{"formula": "rutile O2Sn", "sg": "P42/mnm", "case": "neutral Li at an interstitial site, 24-atom cell, O-rich", "xc": "GGA-PBE", "ΔEf [eV]": -1.12}
{"formula": "Ge3Hf3N8", "sg": "R3", "xc": "revTPSS", "remark": "doubtful: it includes the strain energy of another functional's geometry", "formation energy per atom [eV atom⁻¹]": -0.62}
{"formula": "Al6P2Sb3As", "sg": "Cm", "xc": "r²SCAN", "cell volume per atom [Å3/atom]": 25.1}
{"formula": "bulk Janus 3R-MoSSe", "case": "sheet, 1 layer", "xc": "PBE+D3(BJ)", "formation energy per atom [eV atom⁻¹]": -0.74}
{"formula": "AlN", "sg": "Fm-3m", "xc": "GGA-PBE", "computed band gap [eV]": 4.61, "lab value": "AlN (2H, P63mc): band gap = 6.2 eV (300 K)"}
{"formula": "C2SiTi", "sg": "P3m1", "case": "(11-20) surface, 9.7 Å film", "xc": "GGA-PBEsol", "E_vac − E_CBM [eV]": 3.36}
{"formula": "mohite (Cu2S3Sn)", "case": "(010) surface, 11.3 Å film", "xc": "PET-OMat-S (machine-learned potential)", "surface energy per unit area [J m⁻²]": 0.40}
{"formula": "STeW", "sg": "P-3m1", "xc": "PBE+D3(BJ)", "remark": "doubtful: the gap is so narrow that the bands may be inverted", "orientationally averaged effective hole mass (harmonic average) [m₀]": 0.677}
{"formula": "GeMgMn", "case": "(001) film, about 13 Å thick, with Cd for the outermost Mg", "xc": "r²SCAN", "remark": "doubtful", "near-Fermi-level density of states (DOS, window half-width ≈ 0.2 eV) [states/eV per atom]": 0.544, "electron spin polarization in an energy window around EF [%]": 12.55}
{"formula": "CsCl-type AgSc", "case": "(110) surface, 9.7 Å film", "xc": "PW91", "near-Fermi-level density of states (DOS, window half-width ≈ 0.2 eV) [states/eV per atom]": 1.083}
{"formula": "InSb7", "sg": "Im-3m", "xc": "GGA-PBE", "remark": "doubtful: the cell and its end members may not have kept one structure", "mixing energy relative to In and Sb in the I4/mmm structure [meV per atom]": -5.345}
{"formula": "Cl3LiSn", "sg": "R3c", "case": "Hg at the Li position, 1 in 6", "xc": "GGA-PBE", "doped-site bond distance d_avg, averaged over the 6 nearest neighbours [Å]": 3.137, "change in average atomic volume [%]": 9.717}
{"formula": "NbS4Se4W3", "sg": "Cm", "case": "sheet, 1 layer", "xc": "rev-vdW-DF2", "near-Fermi-level density of states (DOS, window half-width ≈ 0.2 eV) [states/eV per atom]": 0.437}
{"formula": "AlO3Y", "sg": "Imma", "case": "neutral antisite Al on the Y sublattice, 40-atom cell, from the pure elements", "xc": "r²SCAN", "ΔEf [eV]": 3.97}
{"formula": "Ta2NbC3", "sg": "Immm", "xc": "PET-OMat-S (machine-learned potential)", "remark": "without LO-TO splitting", "highest optical phonon frequency at Γ [cm-1]": 609}
{"formula": "ordered GaAs0.2Sb0.8", "sg": "R3m", "xc": "GGA-PBE", "remark": "doubtful: it includes the strain energy of another functional's geometry", "formation energy per atom [eV atom⁻¹]": -0.17}
{"formula": "TaNbCo4", "sg": "F-43m", "case": "neutral Nb-on-Ta antisite, 24-atom cell, from the pure elements", "xc": "GGA-PBE", "ΔEf [eV]": 0.16}
{"formula": "ordered Ge0.5Si0.5O2", "sg": "Pmn21", "case": "(100) surface, 5.5 Å film", "xc": "DFT-LDA", "E_vac − E_CBM [eV]": 5.31}
{"formula": "Cr2O3", "sg": "R-3c", "case": "neutral missing Cr atom, 40-atom cell", "xc": "GGA-PBEsol", "M_tot per cell [Bohr magnetons]": 0.001, "largest single-site spin moment (m_max) [Bohr magnetons]": 2.589}
{"formula": "S6Se2Sn3Ti", "sg": "Cm", "case": "Cl at the Se position (next to 2 Sn and 1 Ti), 1 in 4", "xc": "GGA-PBEsol", "a-axis length [Å]": 12.41, "lattice parameter b [Å]": 7.489, "lattice parameter c [Å]": 7.210, "doped-site bond distance d_avg, averaged over the 3 nearest neighbours [Å]": 2.709, "change in average atomic volume [%]": 0.014}
{"formula": "CSi5", "sg": "I-4m2", "xc": "DFT-LDA", "near-Fermi-level density of states (DOS, window half-width ≈ 0.2 eV) [states/eV per atom]": 0.041}
{"formula": "low cristobalite (O2Si)", "case": "(001) surface, 8.5 Å film", "xc": "GGA-PBE", "remark": "doubtful: it includes the strain energy of another functional's geometry", "surface energy per unit area [J m⁻²]": 1.98, "lab value": "O2Si (phase not stated): mean surface energy = 0.287 J/m² (surface free energy in vacuo)"}
{"formula": "CuZnO2", "sg": "P3m1", "case": "N substituting for O (site 3 of 6), 1 in 18", "xc": "r²SCAN", "near-Fermi-level density of states (DOS, window half-width ≈ 0.4 eV) [states/eV per atom]": 0.728}
{"formula": "Cd6S3SeTe2", "sg": "P31m", "xc": "HSE", "remark": "doubtful: it includes the strain energy of another functional's geometry", "mixing enthalpy with respect to P3m1 Cd2SSe and P3m1 Cd2STe [meV per atom]": -0.567}
{"formula": "ordered AlP0.5Sb0.5", "sg": "R3m", "case": "(11-20) surface, 4.1 Å film", "xc": "rSCAN", "E_vac − E_CBM [eV]": 3.73}
{"formula": "L21 MgNi2Sn", "case": "(110) surface, 6.5 Å film", "xc": "r²SCAN", "surface energy per unit area [J m⁻²]": 1.16}
{"formula": "Ba2BiCl2O4Sb", "sg": "Amm2", "case": "neutral antisite Bi on the Ba sublattice (site 2 of 2), 30-atom cell", "xc": "mBJ", "M_tot per cell [Bohr magnetons]": 1, "largest single-site spin moment (m_max) [Bohr magnetons]": 0.484}
{"formula": "ordered Sn0.4Si0.6C", "sg": "Cm", "xc": "GGA-PBE", "a-axis length [Å]": 10.87, "lattice parameter b [Å]": 3.282, "lattice parameter c [Å]": 8.097}
{"formula": "rutile O2V", "case": "(100) surface, 6.8 Å film", "xc": "r²SCAN", "remark": "doubtful: it includes the strain energy of another functional's geometry", "surface energy per unit area [J m⁻²]": 0.80}
{"formula": "tolbachite (Cl2Cu)", "case": "sheet, 1 layer", "xc": "PBEsol+D3", "E_vac − E_VBM [eV]": 6.34}
{"formula": "C3HfNbTa", "sg": "I4mm", "xc": "GGA-PBE", "a-axis length [Å]": 3.206, "lattice parameter c [Å]": 13.58}
{"formula": "ordered CdS0.5Se0.5", "sg": "P-4m2", "case": "I at the S position, under +3% of biaxial strain in the (001) plane, 1 in 8", "xc": "GGA-PBEsol", "a-axis length [Å]": 4.341, "lattice parameter c [Å]": 5.864, "doped-site bond distance d_avg, averaged over the 4 nearest neighbours [Å]": 3.006, "change in average atomic volume [%]": 3.080}